First-principles data

With r2SCAN meta-GGA, we obtain for Cr substituting for Mo in WMoS2Te2 in R3m (1 in 4) (remark: doubtful: it includes the strain energy of another functional's geometry) a substitution energy of 0.87 eV.
Calculations on arsenic on the nitrogen site (site 1 of 5) in AlGa$_{7}$N$_{5}$P$_{3}$ in No. 6 (1 in every 10 substituted) with r2SCAN meta-GGA yield a substitution energy of 0.85 eV.
Calculations on F substituting for N in Ca4Pd2N in I4/mmm (1 in 5) with SevenNet-l3i5 (machine-learned potential) yield a substitution energy of -4.00 eV.
With SevenNet-l3i5 (machine-learned potential), we obtain for boron on the platinum site in PtS in No. 131 (1 in every 16 substituted) a substitution energy of 2.10 eV.
Calculations on Pb substituting for Sn (site 2 of 5) in Sn7ZnO8 in Amm2 (1 in 14) with OFR2 (remark: doubtful: it includes the strain energy of another functional's geometry) yield a substitution energy of 0.20 eV.
Calculations on O substituting for B in AlB2-type ScB2 in P6/mmm (1 in 16) with r2SCAN meta-GGA yield a substitution energy of -0.54 eV.
With r2SCAN meta-GGA, we obtain for bismuth on the palladium site in InPd$_{3}$ in No. 221 (1 in every 24 substituted) a substitution energy of -0.11 eV.
With BEEF-vdW, we obtain for tin on the magnesium site in Ag$_{5}$MgCa$_{4}$ in No. 123 (1 in every 4 substituted) (remark: doubtful: it includes the strain energy of another functional's geometry) a substitution energy of 0.15 eV.